First-principles data

Q: What does DD-r2SCAN give for rhodium at the magnesium position in B1 MgO (lowest-energy structure taken separately for each charge) (remark: the supercell may bias an open shell's anisotropy; not checked against measurements)?
A: The P_min (q = 0), lowest principal value of the elastic dipole tensor Pij (P > 0 for expansion) is 1.8 eV, the intermediate principal elastic dipole component, charge 0 (sign convention: positive = expansive) is 1.8 eV and the highest principal component of the elastic dipole tensor, P_max (charge state 0, positive for expansion of the host) is 9.9 eV.

Task: estimate the r2SCAN+rVV10 result for an unsupported (100) nanosheet comprising 8 cationic layers of t-ZrO2 (P42/nmc) (orientation given for a 3.6 × 3.6 × 5.2 Å bulk cell, 2×1 slab cell, adsorbate-free) (remark: not checked against measurements; it may have no barrier to the lower form; only metastable).
Answer: vertical distance from cation layer 1 to cation layer 2, counted from the face where the vacuum level is higher 1.612 angstrom, vertical distance from cation layer 2 to cation layer 3, counted from the face where the vacuum level is higher 1.947 angstrom, vertical distance from cation layer 3 to cation layer 4, counted from the face where the vacuum level is higher 1.761 angstrom, vertical distance from cation layer 4 to cation layer 5, counted from the face where the vacuum level is higher 1.847 angstrom, vertical distance from cation layer 5 to cation layer 6, counted from the face where the vacuum level is higher 1.745 angstrom and vertical distance from cation layer 6 to cation layer 7, counted from the face where the vacuum level is higher 1.969 angstrom

Q: What does r2SCAN give for near-interfacial V_O defect with one H atom added, a-HfO2 on a-Al2O3 (in the amorphous HfO2, 0.9 Å away from interface 1) (remark: one site in one model; the defect moves or rebonds away from this site; a lower structure may be missing; the passivant doesn't stay bonded at the defect; includes a wider rearrangement of the stack; not checked against measurements)?
A: The E_bind (> 0 if bound) relative to interstitial H 5.8 Å into amorphous HfO2, EF at VBM (a-HfO2) is -0.36 eV and the binding energy (positive if bound) relative to interstitial H 5.8 Å into the amorphous HfO2, Fermi level at mid-gap of amorphous HfO2 is -0.36 eV.

Task: estimate the HSE06 on r2SCAN geometries result for an O atom (bonded to 1 In, 1 Ga and 2 Zn; 3.72 Å from the defect) at interstitial H (charge -1; as H on metal; nearest metals Zn at 1.6 Å, In at 2.0 Å, Zn at 2.4 Å, Zn at 2.6 Å and Zn at 3.2 Å) in amorphous indium gallium zinc oxide with an atomic ratio of In:Ga:Zn = 5:1:6 (remark: such values missed their lab check; a learned potential made the glass; usually not the lowest form at this charge; includes a lasting rearrangement of the glass).
Answer: ¹⁷O quadrupole coupling C_Q (eQV_zz/h) 1.78 MHz

Q: What does DD-r2SCAN give for Li on Zn's site next to Sn on In's site in InGaZnO4 [P2/m] (with its cations ordered, on the In site with 6 O neighbours at a mean 2.19 Å, net spin 1 μB at charge +1 and 0 μB at charge 0, in a metastable form at charge +1) (remark: the pair isn't bound at some charges; such values missed their lab check)?
A: The vertical PL energy, conduction band electron captured by the defect at q = +1 is 1.89 eV and the vertical photoionisation energy for hole release from charge state +1 is 2.19 eV.

Task: estimate the LAK on r2SCAN geometries result for an O atom (bonded to 3 In and 1 Ga; 2.91 Å from the defect) at an O vacancy holding one H (charge +1; as H on metal; the missing O was bonded to 3 In and 1 Ga; nearest metals Ga at 1.8 Å, In at 2.2 Å, In at 2.3 Å, In at 2.8 Å and Ga at 3.4 Å) in a-InGaO (In:Ga = 3:1) (remark: such values missed their lab check; a learned potential made the glass).
Answer: ¹⁷O quadrupole coupling C_Q (eQV_zz/h) 1.59 MHz

Q: What does ωB97M-V//ωB97X-D3(BJ) give for the gas-phase ligand exchange Ti(CH3)Cl3 + SiH(CH3)3 → TiH(CH3)Cl2 + SiCl(CH3)3 (remark: not checked against measurements)?
A: The H(products) − H(reactants) at 298 K is 66.9 kJ/mol, the Gibbs free energy of reaction at 100 °C and 1 bar is 60.8 kJ/mol, the Gibbs free energy of reaction at 200 °C and 1 bar is 59.1 kJ/mol, the Gibbs free energy of reaction at 300 °C and 1 bar is 57.4 kJ/mol and the Gibbs free energy of reaction at 400 °C and 1 bar is 55.6 kJ/mol.

Q: What does HSE06 give for molybdenum at the aluminum position in sapphire (Al2O3) (net spin moment: 1 μB for charge -2, 0 μB for charge -3) (remark: such energies were too low in their lab check)?
A: The E_opt (vertical), electron photoionization to the conduction band from charge -3 is 1.28 eV and the vertical optical emission energy, defect to valence band, charge -3 before capture is 6.83 eV.

Task: estimate the PBEsol (partly with r2SCAN force constants) + T-matrix and Boltzmann transport result for cobalt at the aluminum position in wurtzite AlN (charge state +2, free-carrier scattering neglected, defect concentration 1 × 10²⁰ cm⁻³, directionally averaged) (remark: the same calculation in r2SCAN missed its lab check on dopants that give free carriers; the defect's scattering is probably a little low; from a small supercell, whose images affect the defect strongly).
Answer: kL (T = 200 K) 246 W/m-K, kL (T = 400 K) 120 W/m-K and kL (T = 600 K) 83.0 W/m-K

Task: estimate the HSE06 result for missing O atom near the interface of amorphous ZrO2 with amorphous SiO2 (5.7 Å from interface 2 in a-ZrO2, coordinated by 3 Zr) (remark: one site in one model; a lower structure may be missing; this method missed its lab check).
Answer: ε(+2/+1) − E_VBM, a-ZrO2 3.39 eV, trap level (+2/+1) below EC of a-ZrO2 1.67 eV, ε(+2/+1) − E_VBM, a-SiO2 3.95 eV and trap level (+2/+1) below EC of a-SiO2 3.52 eV

Task: estimate the r2SCAN with half a core hole result for an O atom (of a hydroxyl; neighbours Zn at 2.00 Å (which has 5 O), In at 2.24 Å (6 O), In at 2.32 Å (6 O); H at 0.990 Å; 0.99 Å from the defect) at interstitial H (charge +1; as a hydroxyl; nearest metals Zn at 2.5 Å, In at 2.8 Å, In at 2.9 Å, In at 3.0 Å and In at 3.0 Å) in amorphous In-Ga-Zn oxide (In:Ga:Zn = 10:1:1) (remark: such values missed their lab check; a learned potential made the glass; the structure isn't a minimum in HSE06; includes a lasting rearrangement of the glass).
Answer: chemical shift of the O K absorption edge onset vs. the same atom with the defect absent 2.27 eV and O K-edge NEXAFS centroid shift referenced to the same atom without the defect 1.64 eV

Task: estimate the LAK ΔSCF on r2SCAN geometries result for an O atom (neighbours Ga at 1.90 Å (which has 4 O), Zn at 2.03 Å (4 O), Zn at 2.14 Å (4 O), In at 2.17 Å (4 O)) in amorphous indium gallium zinc oxide with an atomic ratio of In:Ga:Zn = 1:1:4 (pristine, quenched model 6) (remark: not checked against measurements; a learned potential made the glass).
Answer: O 1s BE shift vs. mean O BE of the defect-free film 0.33 eV

Task: estimate the PBEsol on HSE06 geometries result for technetium at the germanium position in rutile GeO2 (charge +2, spin 1/2, about D2h symmetry, nucleus: Ge with 6 O at 1.85 to 1.99 Å, 3.5 Å from the atom with the most spin, mean of 4 alike) (remark: the isotropic part lacks core polarization).
Answer: isotropic ⁷³Ge hyperfine constant -5.39 MHz and ⁷³Ge axial hyperfine parameter b (defined by A∥ = a + 2b) -0.34 MHz

Q: What does HSE06 give for B on Si's site next to O on N's site in β-Si3N4 [P63/m] (on the N site with 3 Si neighbours at a mean 1.73 Å, net spin 0 μB at charge 0 and 1 μB at charge -1) (remark: one charge is never the lowest (negative U); such values missed their lab check)?
A: The Franck–Condon energy EFC in final charge state 0, from the ground-state geometry of initial charge state -1 is 1.44 eV, the S (q = 0, from the q = -1 geometry) is 18, the effective phonon energy ħΩ in charge state 0, along the 0/-1 configuration coordinate is 74 meV, the effective phonon energy ħΩ in charge state -1, along the 0/-1 configuration coordinate is 64 meV and the PL band width W(0 K) for hole capture by the -1 state is 0.87 eV.

Task: estimate the ωB97X-D3(BJ) result for the reactant complex of the gas-phase abstraction Mo((CH3)3CN)2Cl2 + OH → Mo(CH3C(CH2)(CH3)N)((CH3)3CN)Cl2 + H2O (in the doublet electronic state).
Answer: entropy change from the isolated reactants at 298 K and 1 bar -132.0 J/(mol K), r_Mo–O (extra reactant–reactant bond) 1.91 angstrom, Mo–O Mayer BO (additional inter-reactant bond) 0.99, q_Hirshfeld (first reactant fragment) 0.24 e and Nα − Nβ on the first reactant fragment 1.03

Q: What does optB88-vdW on rev-vdW-DF2 geometries give for an ordered monolayer of the thiol C18H38S (R-SH → RS* + ½ H2, R = octadecyl) on pristine W(110) (coverage 3.54 molecules nm⁻², 1 per surface cell) (remark: not checked against measurements; noisy by about 0.05 eV)?
A: The bare-substrate work function is 5.07 eV.

Task: estimate the HISS result for a boron–magnesium defect pair (B_C–Mg_Si) in 4H-SiC (hexagonal Si site plus cubic (k) C site, M(q = 0) = 1 μ_B, M(q = -1) = 0 μ_B) (remark: one charge is never the lowest (negative U)).
Answer: mass-weighted displacement ΔQ between charge states 0 and -1 0.89 amu^½ Å and max. atomic displacement, 0/-1 0.09 angstrom

Task: estimate the HSE06 result for indium at an interstitial site in cubic Y2O3 (in the lowest-energy configuration along its migration path) (remark: not checked against measurements).
Answer: minimum eigenvalue of the elastic dipole tensor P(q = +3), electron chemical potential at the VBM (positive for a defect that expands the host) 9.9 eV, P2 (principal elastic dipole components ordered P1 ≤ P2 ≤ P3, positive = expansive), q = +3, EF = E_VBM 9.9 eV and largest elastic dipole eigenvalue at charge +3, Fermi energy at the valence-band maximum (positive if the lattice expands) 12.3 eV

Q: What does RPBE//r2SCAN+rVV10 give for the ligand transfer F* + NbCl5 → Cl* + NbFCl4, which hands Cl to a top Zn atom (originally bonded to 5 F) on ZnF2 surface with (110) orientation (1.65 nm² supercell) (remark: r2SCAN+rVV10 missed its lab check on barriers; a higher saddle may lie on the way; a lower path may exist; the saddle may be that of another motion)?
A: The barrier height measured from the adsorbed state is 0.43 eV, the energy of the transition state relative to the isolated reactants is 0.46 eV and the reverse activation energy from the adsorbed products is 0.33 eV.

Q: What does r2SCAN ΔSCF on r2SCAN+rVV10 geometries give for a Zn atom (bonded to 2 C, and to O and 2 Zn of the surface) of intact adsorbed ZnEt2 on hydroxylated wurtzite ZnO(0001) with a bridging OH density of 5.6 × 10¹⁴ cm⁻² (surface coverage 0.92 nm⁻²) (remark: its lab check passed, but had no case like this; the slab has an unscreened polarization field; the slab's own field lowers the top's lines by roughly 0.2 eV against the substrate's; its calibration, in a metal, may not carry over; at best metastable, as a reacted form is lower; a bond of the surface opens)?
A: The binding energy Eb of the zinc 2p3/2 level with respect to the vacuum level of the surface without adsorbates (calibrated to one measured line) is 1025.19 eV.

Task: estimate the r2SCAN result for Zn at the Σ7 (111) twist grain boundary in fcc Cu (substituting for Cu 1.0 Å from the boundary plane, one solute atom per 1.16 nm²) (remark: this method missed its lab check).
Answer: segregation energy from substitutional solution in bulk copper (negative when the solute is bound) -0.05 eV

Q: What does DD-RSH-CAM give for K on Zr's site in HfZrO4 [P-1] (an ordered alloy) (remark: a charge may not be stable)?
A: The no-phonon line energy for electron trapping by the defect in charge state -2 is 4.14 eV, the relaxation energy for electron capture in charge state -2 is 1.65 eV, the mean phonon energy of the q → q − 1 electron-capture transition with q = -2 is 65 meV, the lower bound on the Huang–Rhys factor S for electron capture in charge state -2 is 25.5, the classical electron capture barrier ΔEb (initial charge -2) is 0.94 eV and the free-to-bound emission peak (radiative electron capture, initial q = -2) is 2.49 eV.

Task: estimate the HISS result for As on N's site next to interstitial N in wurtzite GaN [P63mc] (net spin 1 μB at charge 0 and 0 μB at charge -1) (remark: the pair isn't bound at some charges; such values missed their lab check).
Answer: Franck–Condon energy EFC in final charge state 0, from the ground-state geometry of initial charge state -1 0.65 eV, S (q = 0, from the q = -1 geometry) 21, effective phonon energy ħΩ in charge state 0, along the 0/-1 configuration coordinate 27 meV, Franck–Condon energy EFC in final charge state -1, from the ground-state geometry of initial charge state 0 0.56 eV, S (q = -1, from the q = 0 geometry) 18 and effective phonon energy ħΩ in charge state -1, along the 0/-1 configuration coordinate 26 meV

Task: estimate the PW6B95-D3(BJ)//ωB97X-D3(BJ) result for the reaction of MoCl4F with HF to form MoCl3F2 and HCl in the gas phase (remark: the same calculation in ωB97M-V missed its lab check on activation energies).
Answer: 298 K activation enthalpy for the doublet channel measured from the separated-reactant asymptote 14.1 kJ/mol